HSE06 gives ordered Al0.875In0.125As (P-3m1) (cell parameters taken from Al7InP8) a computed band gap of 0.00 eV.